* rhombohedral K₂Sr₆CrTi₄Os₃O₂₄ (R3̄m, no. 166): r2SCAN+U magnetic moment per atom 0.15 μ_B/atom